Calculations on the gas-phase dissociative electron attachment e⁻ + AsH2(NCO) → AsH2⁻ + NCO with CCSD(T)//ωB97X-D3(BJ) (remark: not checked against measurements) yield a thermodynamic threshold energy at 0 K of 1.95 eV.
Calculations on the reaction MoOCl4* → MoCl4* + O* on Si-terminated tetragonal MoSi2(112) precovered with 19.4 Mo per nm² (1.24 nm² cell) with r2SCAN+rVV10//rev-vdW-DF2 (remark: the same calculation in rev-vdW-DF2 missed its lab check on clean surfaces' barriers; the barrier may be far too high, as the path may not begin at the reactant's lowest pose; the surface itself rearranges; the layer rearranges into a lower form than its reference; only an estimate, as no saddle converged) yield an Ea,app (from the gas-phase reactant) of -8.10 eV.
Calculations on an In atom (bonded to 5 O; 3.35 Å from the defect) at an O vacancy (charge +2; the missing O was bonded to 1 In, 1 Ga and 1 Zn; nearest metals Ga at 2.1 Å, In at 2.5 Å, Zn at 2.5 Å, In at 3.3 Å and Ga at 3.4 Å) in low-density a-InGaZnO₄ (ρ = 4.75 g/cm³) with LAK on r2SCAN geometries (remark: such values missed their lab check, which had only other elements; a learned potential made the glass) yield a ¹¹⁵In quadrupolar coupling constant C_Q of -137 MHz.
Calculations on a Mg atom occupying a Si lattice site in beta-SiC (charge state -2, free-carrier scattering neglected, defect concentration 1 × 10²⁰ cm⁻³) with PBEsol (partly with r2SCAN force constants) + T-matrix and Boltzmann transport (remark: the same calculation in r2SCAN missed its lab check on dopants that give free carriers; the defect's scattering is probably a little low; may not be converged in the phonon mesh) yield a κL (300 K, boundary MFP 20 nm) of 31.7 W m-1 K-1, a κL (300 K, boundary MFP 100 nm) of 77.6 W m-1 K-1 and a κL (300 K, boundary MFP 1000 nm) of 163 W m-1 K-1.
Calculations on an O atom (bonded to H and C, and to Al of the surface) of intact adsorbed iPrOH on clean NiAl(110) (adsorbed at an areal density of 1.08/nm²) with RPBE ΔSCF on r2SCAN+rVV10 geometries (remark: not checked against measurements) yield a core-level O 1s binding-energy shift (relative to O bonded to H and C in gaseous iPrOH, after adding the adsorbate-free surface's work function) of -0.25 eV.
With PBE0-D3(BJ)//ωB97X-D3(BJ), we obtain for the gas-phase dissociative ionization e⁻ + SiH(OEt)2 → SiH(OEt)⁺ + OEt + 2 e⁻ (remark: not checked against measurements; a structure keeps a stray imaginary mode) a thermodynamic threshold energy at 0 K of 11.42 eV.
With r²SCAN, we obtain for W at the Ru(0001)/N-terminated WC-type TaN(0001) coincidence interface (solute occupying the most compressed Ru site, one per 1.01 nm², surface cells matched 16:13, rotated by 13.9°, TaN strained 2.2% and 2.2%) (remark: not checked against measurements; an idealized interface, with no sites tried inside the TaN) an energy of the segregated solute minus that of the solute on a substitutional site in bulk Ru of -0.60 eV.
Calculations on the reaction [C2H3O2]* + MoOCl4 → Cl* + [C2H3O2]MoOCl3* at a full inhibitor layer of acetic acid (bound by AcOH + OH* → C2H3O2* + H2O; 5.4 per nm²) on amorphous Al₂O₃ with 7.2 OH/nm² (10 Pa gas pressure, 1.11 nm² cell) with transition-state theory on HSE06-D3(BJ)//r2SCAN+rVV10 (remark: not checked against measurements; an unconfirmed saddle; one patch of a glass that a learned potential made; other bonds change too; the product can fall back, so it assumes a further step that takes 1 s; the reference layer relaxed to a lower form; the slab has a lower form; with estimated vibrations) yield a base-10 logarithm of the per-site net rate in s⁻¹ at 250 °C, assuming no competing reactions of -18.3, a base-10 logarithm of the per-site net rate in s⁻¹ at 400 °C, assuming no competing reactions of -17.3 and a base-10 logarithm of the per-site net rate in s⁻¹ at 550 °C, assuming no competing reactions of -16.6.
Calculations on gaseous TaH2Cl2 (name: dichlorodihydridotantalum) with ωB97X-D3(BJ) yield a zero-point energy of 0.400 eV, a lowest harmonic vibrational wavenumber of 80 1/cm and a highest normal-mode frequency (harmonic) of 1957 1/cm.
Calculations on the aqueous cleavage of the Ge-O bond of GeCl2(OH)-OGeH3 (a cluster model of GeO2) by HF2⁻ (3 further explicit waters, etchant at 1 mol/L, associative path) with ωB97M-V/SMD//B3LYP-D4 (remark: this method missed its lab check) yield a gas-phase electronic contribution to ΔG‡ at 25 °C of -94.6 kJ/mol, a continuum solvation correction ΔΔG_solv to the free-energy barrier at 25 °C of 60.6 kJ/mol, a zero-point energy contribution to the Gibbs free energy of activation at 25 °C of 10.0 kJ/mol, a thermal correction to ΔH‡ at 25 °C (ZPE not included) of -0.5 kJ/mol and an entropy correction (-TΔS) to the Gibbs activation energy at 25 °C of 57.4 kJ/mol.
With optB88-vdW//r2SCAN+rVV10, we obtain for the reaction Mo(CO)6 → Mo(CO)5* + CO* at a full inhibitor layer of 2,2,6,6-tetramethyl-3,5-heptanedione (enol) (bound by Hthd → C11H19O2* + ½ H2; 1.3 per nm²) on Mo (110), bare (1.54 nm² supercell) (remark: not checked against measurements; from a constrained structure, not a true saddle; the top may be a constrained point on the way into the layer) a transition-state level, with the zero of energy at the separated reactants of -0.43 eV and an inhibitor-induced shift in transition-state energy (inhibited minus uninhibited surface, each at its best site) of 3.88 eV.
Calculations on isopropoxodimethylaluminium adsorbed on a full inhibitor layer of bis(dimethylamino)dimethylsilane (bound by SiMe2(NMe2)2 + H* → SiC4H12N* + C2H7N; 2.1 per nm²) on amorphous SiO2 with 4.1 OH per nm² (1.45 nm² cell) with ωB97M-V//r2SCAN+rVV10 (remark: not checked against measurements; one patch of a glass that a learned potential made; the slab has a lower form) yield a molecular adsorption energy (negative if bound) of -1.46 eV.
With r2SCAN ΔSCF, we obtain for an In atom (neighbours O at 2.06, 2.12, 2.17, 2.20 and 2.25 Å; nearest metal Zn at 3.04 Å; 2.66 Å from the defect) at interstitial H (charge +1; as a hydroxyl; nearest metals Zn at 2.4 Å, In at 2.7 Å, In at 2.7 Å, In at 2.7 Å and Ga at 3.4 Å) in a-In–Ga–Zn–O with cation ratio In:Ga:Zn = 3:1:2 (remark: not checked against measurements; a learned potential made the glass; without the cell's charged background, about 0.2 eV higher per unit of positive charge) an In 3d XPS binding energy shift vs. the mean over In atoms in the defect-free film of -0.02 eV.
With RPBE on rescaled r2SCAN geometries, we obtain for a freestanding 1.88 nm thick membrane with (110) surface orientation, made of cobalt silicide CoSi₂ (No. 225) (d = 10 ML, current parallel to [1-10], T = 300 K) (remark: not checked against measurements) a ballistic conductance per unit width for a Fermi level shift of -0.2 eV of 16.5 G₀/nm, a ballistic conductance per unit width for a Fermi level shift of -0.1 eV of 15.7 G₀/nm, a ballistic conductance per unit width for a Fermi level shift of +0.1 eV of 15.7 G₀/nm and a ballistic conductance per unit width for a Fermi level shift of +0.2 eV of 15.2 G₀/nm.
Calculations on the reaction PH3(g) → PH2* + H* (dissociative adsorption; PH2 goes to the Ge atom and H to the Sn atom) at neighbouring atoms of two dimers in one row (bare Ge and bare Sn) on clean Ge(001)-2×1 (2.56 nm² cell) with rev-vdW-DF2//r2SCAN+rVV10 (remark: not checked against measurements) yield an adsorption energy of the reactant before it reacts (negative values mean binding) of -0.81 eV and an E_rxn (product vs. separated reactants) of -0.63 eV.
With r²SCAN, we obtain for Cl trapped at a vacancy of Al in OsAl (Pm-3m) (Cl next to 4 Al and 3 Os, one Os atom moved from its own site to a site of Al) (remark: not checked against measurements; the lone vacancy reconstructs, with one Os atom moved from its own site to a site of Al) a ZPE-uncorrected E_bind(Cl_i–vacancy) with attraction taken as positive of 4.55 eV and a vacancy trapping energy of interstitial chlorine with zero-point correction (positive when trapping is favorable) of 4.59 eV.